DFT results

binary-encounter-Bethe (BEB) theory on Hartree-Fock orbitals with an ωB97M-V threshold run on gaseous BBr, name: boron monobromide (remark: not checked against measurements) finished: electron-impact ionization rate coefficient (Maxwellian electrons, kT = 2 eV) = 2e-16 m³/s, electron-impact ionization rate coefficient (Maxwellian electrons, kT = 3 eV) = 1.6e-15 m³/s, electron-impact ionization rate coefficient (Maxwellian electrons, kT = 5 eV) = 9.8e-15 m³/s, electron-impact ionization rate coefficient (Maxwellian electrons, kT = 10 eV) = 4.7e-14 m³/s
HSE06-D3(BJ)//r²SCAN+rVV10 run on hydroxylated m-ZrO2(-111) slab carrying 4.5 bridging OH per nm², reaction O-H* + HfCpCl3 → O-Hf(C5H5)Cl2* + HCl (HfCpCl3 = trichloro(cyclopentadienyl)hafnium), surface cell area 1.33 nm² (remark: not checked against measurements) finished: reaction energy (from the separated reactants to the separated products) = -1.86 eV
transition-state theory on r²SCAN+rVV10 run on organosilica glass (SiCOH) with Si:CH3 = 3:2 (model composition Si27C18O45H54), reaction Si-CH3 + H2O → Si-OH + CH4 of one molecule with one Si-CH3 bond, attack on Si bonded to 3 O and 1 C, cleaving one 1.84 Å bond to C that carries 3 H and 1 Si, at 107°, 112° and 113° to that bond, site chosen for low product energy (remark: not checked against measurements; the glass is a bond-switching model; no tunnelling or back reaction) finished: log10 of the prefactor in s⁻¹ (including the zero-point term, 25 °C) = 13.9, log10 of the rate constant in s⁻¹ (once the molecule is beside the bond, 400 °C) = -3.2, log10 of the rate per bond in s⁻¹ (in equilibrium with the gas at 1 bar, 400 °C) = -8.8, log10 of the prefactor in s⁻¹ (including the zero-point term, 400 °C) = 12.7, log10 of the rate constant in s⁻¹ (once the molecule is beside the bond, 900 °C) = 3.2, log10 of the rate per bond in s⁻¹ (in equilibrium with the gas at 1 bar, 900 °C) = -2.7
HSE06-D3(BJ)//r²SCAN+rVV10 with a ωB97M-V cluster correction run on Si(100)-(2×1), with one F on each dimer atom, etch step (*Ge)2SiF2 → the surface without it + SiF2(g) (SiF2 leaving; once the site has reacted with 1 F2; Ge in place of three of the site's Si neighbours), 1.18 nm² cell (remark: not checked against measurements) finished: reaction energy (to the adsorbed products, before desorption) = 2.41 eV
r2SCAN meta-GGA run on InP (indium phosphide) (#216), uniaxial tension along [100] superimposed on a constant hydrostatic tensile stress of 2 GPa, other stress components relaxed, stress and strain relative to the hydrostatic state finished: true tensile stress (at 30% tensile strain) = 18.1 GPa, true tensile stress (at 32.5% tensile strain) = 18.5 GPa, true tensile stress (at 35% tensile strain) = 18.7 GPa, true tensile stress (at 37.5% tensile strain) = 18.6 GPa, true tensile stress (at 40% tensile strain) = 18.2 GPa
r2SCAN meta-GGA run on InGaZnO4 (indium gallium zinc oxide) (#10), O vacancy neighboring a Li substitutional on Zn, no cation disorder, O site with first shell of 3 In + 1 Zn at mean distance 2.12 Å, net spin moment 1 μB in charge state 0 and 0 μB in charge state -1 (remark: one charge is never the lowest (negative U); one charge would lose its carrier to a band; such values missed their lab check) finished: relaxation energy (charge 0, from the geometry of charge -1) = 0.85 eV, Huang Rhys factor (charge 0, from the geometry of charge -1) = 35, effective phonon energy (charge 0, along the 0/-1 configuration coordinate) = 19 meV, relaxation energy (charge -1, from the geometry of charge 0) = 0.65 eV, Huang Rhys factor (charge -1, from the geometry of charge 0) = 24, effective phonon energy (charge -1, along the 0/-1 configuration coordinate) = 19 meV
HSE06 ΔSCF on r²SCAN geometries run on amorphous In2O3 (a-In2O3), In atom (with a share of the trapped electrons; neighbours O at 2.11, 2.11, 2.17 and 2.22 Å; nearest metal In at 3.11 Å; 1.99 Å from the defect) at an O vacancy (charge 0; the missing O was bonded to 4 In; nearest metals In at 2.0 Å, In at 2.0 Å, In at 2.4 Å, In at 2.7 Å and In at 4.0 Å) (remark: not checked against measurements; a learned potential made the glass; it may ionize in a larger cell) finished: core-level In 3d binding-energy shift (relative to its element's mean in the defect-free film) = -0.49 eV
r²SCAN + Landauer transport run on hcp Ru(0001) / Ir2Si-terminated MnP-type IrSi(101) junction, ordered bottom → top, 12:3 lateral supercell, strained ≤2.1%, close-packed directions in parallel (remark: this method missed its lab check on sharp joins of pure metals; an idealized interface; may not be converged; it has moments that may be an artifact) finished: specific resistance = 5.39 fΩ m², mean electron reflection probability (incident from the lower Ru) = 92.4 %, mean electron reflection probability (incident from the upper IrSi) = 42.8 %, Landauer conductance per area = 0.1255 ×10¹⁵ S/m²
r²SCAN+rVV10 run on dicobalt hexacarbonyl tert-butylacetylene adsorbed on hydroxylated bixbyite Y2O3(111), with 3.1 bridging OH per nm², molecular adsorbate, areal density 0.52 nm⁻² finished: net Bader charge on the adsorbate = -0.37 e, vacuum level shift on adsorption = 0.94 eV
r²SCAN+rVV10 run on amorphous SiO2 with a surface OH density of 4.1 nm⁻², N atom (in C9H24HfN3; bonded to 2 C and Hf; one of 2 alike) of the adsorbed product of the step O-H* + Hf(NEtMe)4 → O-Hf(NEtMe)3* + HNEtMe, θ = 0.69 nm⁻² (remark: one small patch, and a learned potential made the glass; the surface is metastable, as it has a lower form; the product may have lower forms) finished: shortest bond length N-C = 1.45 Å, longest bond length N-C = 1.46 Å, bond length N-Hf = 2.01 Å, height above the adsorbate-free surface's top heavy atom = 1.5 Å
PBE0-D3(BJ)/SMD//B3LYP-D4 with no outer waters run on formation of [Ni(C5H10NO2S)(H2O)3]⁺ from [Ni(H2O)6]²⁺ and C5H10NO2S⁻ with release of 3 H2O in aqueous solution, ligand, in any protonation state: L-methioninate (remark: the same calculation in ωB97M-V/SMD missed its lab check; the method's mean absolute error on like measurements is 8.8 log units) finished: log10 of the binding constant at 25 °C = 19.7
PBE0-D3(BJ)//ωB97X-D3(BJ) run on gas-phase dissociative electron attachment e⁻ + SMe → H2CS + H⁻, parent molecule: methanethiyl radical (remark: not checked against measurements) finished: thermochemical threshold energy at 0 K = 1.74 eV